First-principles data

formula, space group, method, result
C18H22N2O4, P-1, r2SCAN+rVV10, electron density-of-states effective mass 4.4 m_0; conduction-band effective DOS at 300 K 2.3e+20 cm⁻³; CB1–CB2 separation 0.31 eV; hole effective mass m_h* 23 m_0; density-of-states mass m_d* for holes 14 m_0; hole effective density of states (Nv) at 300 K 1.3e+21 cm⁻³
triclinic C8H12BiCu2I5N4, P-1, r2SCAN+rVV10, electron density-of-states effective mass 7.3 m_0; conduction-band effective DOS at 300 K 4.9e+20 cm⁻³; CB1–CB2 separation 0.00 eV; hole effective mass m_h* 35 m_0; density-of-states mass m_d* for holes 14 m_0; hole effective density of states (Nv) at 300 K 1.3e+21 cm⁻³
monoclinic FeOF, P21/c, r2SCAN+U, electron density-of-states effective mass 22 m_0; conduction-band effective DOS at 300 K 2.6e+21 cm⁻³; spacing of the two lowest conduction bands in the spin channel of the CBM 0.01 eV; hole effective mass m_h* 3.6 m_0; density-of-states mass m_d* for holes 6.5 m_0; hole effective density of states (Nv) at 300 K 4.2e+20 cm⁻³
triclinic C12H16N2O12, P-1, r2SCAN+rVV10, electron density-of-states effective mass 7.3 m_0; conduction-band effective DOS at 300 K 5e+20 cm⁻³; CB1–CB2 separation 1.05 eV; hole effective mass m_h* 45 m_0; density-of-states mass m_d* for holes 21 m_0; hole effective density of states (Nv) at 300 K 2.5e+21 cm⁻³
MgMn3Te4, P-4m2, r2SCAN+rVV10, electron density-of-states effective mass 1.9 m_0; conduction-band effective DOS at 300 K 6.4e+19 cm⁻³; spacing of the two lowest conduction bands in the spin channel of the CBM 0.09 eV; hole effective mass m_h* 3.5 m_0; density-of-states mass m_d* for holes 6.7 m_0; hole effective density of states (Nv) at 300 K 4.4e+20 cm⁻³
RbPaOS2, P21/m, r2SCAN+rVV10, electron density-of-states effective mass 22 m_0; conduction-band effective DOS at 300 K 2.6e+21 cm⁻³; CB1–CB2 separation 0.00 eV; hole effective mass m_h* 4.0 m_0; density-of-states mass m_d* for holes 5.5 m_0; hole effective density of states (Nv) at 300 K 3.2e+20 cm⁻³
monoclinic RbWO(P2O7), P21/c, r2SCAN+U, electron density-of-states effective mass 5.2 m_0; conduction-band effective DOS at 300 K 3e+20 cm⁻³; spacing of the two lowest conduction bands in the spin channel of the CBM 0.00 eV; energy separation to the opposite-spin conduction band minimum 0.44 eV; hole effective mass m_h* 5.3 m_0; density-of-states mass m_d* for holes 6.9 m_0
AgPbSeF, P4/nmm, r²SCAN, electron density-of-states effective mass 0.84 m_0; conduction-band effective DOS at 300 K 1.9e+19 cm⁻³; CB1–CB2 separation 0.44 eV; hole effective mass m_h* 0.74 m_0; density-of-states mass m_d* for holes 3.5 m_0; hole effective density of states (Nv) at 300 K 1.6e+20 cm⁻³
trigonal Rb2Gd2TeS3, P3m1, r2SCAN+rVV10, electron density-of-states effective mass 1.2 m_0; conduction-band effective DOS at 300 K 3.1e+19 cm⁻³; spacing of the two lowest conduction bands in the spin channel of the CBM 0.01 eV; hole effective mass m_h* 0.84 m_0; density-of-states mass m_d* for holes 1.9 m_0; hole effective density of states (Nv) at 300 K 6.7e+19 cm⁻³
tetragonal C28H16N10NiS4, I-4, r2SCAN+rVV10, electron density-of-states effective mass 2.9 m_0; conduction-band effective DOS at 300 K 1.3e+20 cm⁻³; spacing of the two lowest conduction bands in the spin channel of the CBM 0.05 eV; energy separation to the opposite-spin conduction band minimum 0.09 eV; density-of-states mass m_d* for holes 11 m_0; hole effective density of states (Nv) at 300 K 8.7e+20 cm⁻³
trigonal CsInVBr6, P312, r2SCAN+U+rVV10, electron density-of-states effective mass 0.88 m_0; conduction-band effective DOS at 300 K 2.1e+19 cm⁻³; spacing of the two lowest conduction bands in the spin channel of the CBM 0.16 eV; hole effective mass m_h* 20 m_0; density-of-states mass m_d* for holes 15 m_0; hole effective density of states (Nv) at 300 K 1.4e+21 cm⁻³
monoclinic CeGdCl3, C2/m, r2SCAN+U, electron density-of-states effective mass 17 m_0; conduction-band effective DOS at 300 K 1.8e+21 cm⁻³; spacing of the two lowest conduction bands in the spin channel of the CBM 0.00 eV; hole effective mass m_h* 5.8 m_0; density-of-states mass m_d* for holes 6.7 m_0; hole effective density of states (Nv) at 300 K 4.3e+20 cm⁻³
tetragonal FrRbH2, P4/mmm, r2SCAN+rVV10, electron density-of-states effective mass 0.80 m_0; conduction-band effective DOS at 300 K 1.8e+19 cm⁻³; CB1–CB2 separation 0.50 eV; hole effective mass m_h* 0.68 m_0; density-of-states mass m_d* for holes 1.1 m_0; hole effective density of states (Nv) at 300 K 3e+19 cm⁻³
tetragonal TlBa2Nb3O10, P4/mmm, r²SCAN, electron density-of-states effective mass 0.88 m_0; conduction-band effective DOS at 300 K 2.1e+19 cm⁻³; CB1–CB2 separation 0.48 eV; hole effective mass m_h* 2.2 m_0; density-of-states mass m_d* for holes 4.0 m_0; hole effective density of states (Nv) at 300 K 2e+20 cm⁻³
monoclinic C13H8CuF3N2Se, C2/m, r2SCAN+rVV10, electron density-of-states effective mass 5.2 m_0; conduction-band effective DOS at 300 K 2.9e+20 cm⁻³; CB1–CB2 separation 0.03 eV; density-of-states mass m_d* for holes 16 m_0; hole effective density of states (Nv) at 300 K 1.6e+21 cm⁻³; energy separation between the two highest valence bands 0.20 eV
trigonal CsSnSbF6, P3, r²SCAN, electron density-of-states effective mass 1.8 m_0; conduction-band effective DOS at 300 K 6.1e+19 cm⁻³; CB1–CB2 separation 0.53 eV; hole effective mass m_h* 3.4 m_0; density-of-states mass m_d* for holes 3.4 m_0; hole effective density of states (Nv) at 300 K 1.5e+20 cm⁻³
monoclinic TaVFe2Sb2, Pm, r²SCAN, electron density-of-states effective mass 0.30 m_0; conduction-band effective DOS at 300 K 4.1e+18 cm⁻³; spacing of the two lowest conduction bands in the spin channel of the CBM 0.11 eV; energy separation to the opposite-spin conduction band minimum 0.60 eV; hole effective mass m_h* 1.1 m_0; density-of-states mass m_d* for holes 1.2 m_0
monoclinic Na2SnH2F8, C2/m, r²SCAN, electron density-of-states effective mass 0.72 m_0; conduction-band effective DOS at 300 K 1.5e+19 cm⁻³; CB1–CB2 separation 4.50 eV; hole effective mass m_h* 8.6 m_0; density-of-states mass m_d* for holes 11 m_0; hole effective density of states (Nv) at 300 K 8.9e+20 cm⁻³
monoclinic C12H12N4, P21/c, r2SCAN+rVV10, electron density-of-states effective mass 5.2 m_0; conduction-band effective DOS at 300 K 3e+20 cm⁻³; CB1–CB2 separation 0.00 eV; density-of-states mass m_d* for holes 30 m_0; hole effective density of states (Nv) at 300 K 4.1e+21 cm⁻³; energy separation between the two highest valence bands 0.00 eV
monoclinic Cs3RbK2F6, C2/m, r²SCAN, electron density-of-states effective mass 0.46 m_0; conduction-band effective DOS at 300 K 7.8e+18 cm⁻³; CB1–CB2 separation 1.19 eV; hole effective mass m_h* 6.9 m_0; density-of-states mass m_d* for holes 19 m_0; hole effective density of states (Nv) at 300 K 2.1e+21 cm⁻³
orthorhombic K2PdTe2, Immm, r2SCAN+rVV10, electron density-of-states effective mass 2.0 m_0; conduction-band effective DOS at 300 K 7.1e+19 cm⁻³; CB1–CB2 separation 2.60 eV; hole effective mass m_h* 0.57 m_0; density-of-states mass m_d* for holes 2.1 m_0; hole effective density of states (Nv) at 300 K 7.7e+19 cm⁻³
Li2CuHgF6, P21/c, r²SCAN, electron density-of-states effective mass 18 m_0; conduction-band effective DOS at 300 K 2e+21 cm⁻³; spacing of the two lowest conduction bands in the spin channel of the CBM 0.00 eV; hole effective mass m_h* 32 m_0; density-of-states mass m_d* for holes 16 m_0; hole effective density of states (Nv) at 300 K 1.6e+21 cm⁻³
AcAlRuO6, P-31c, r²SCAN, electron density-of-states effective mass 4.8 m_0; conduction-band effective DOS at 300 K 2.7e+20 cm⁻³; spacing of the two lowest conduction bands in the spin channel of the CBM 0.00 eV; hole effective mass m_h* 7.6 m_0; density-of-states mass m_d* for holes 9.2 m_0; hole effective density of states (Nv) at 300 K 7e+20 cm⁻³
orthorhombic Na2Hg(HF2)F4, Pnnm, r²SCAN, electron density-of-states effective mass 9.4 m_0; conduction-band effective DOS at 300 K 7.3e+20 cm⁻³; spacing of the two lowest conduction bands in the spin channel of the CBM 0.00 eV; energy separation to the opposite-spin conduction band minimum 3.24 eV; hole effective mass m_h* 19 m_0; density-of-states mass m_d* for holes 8.8 m_0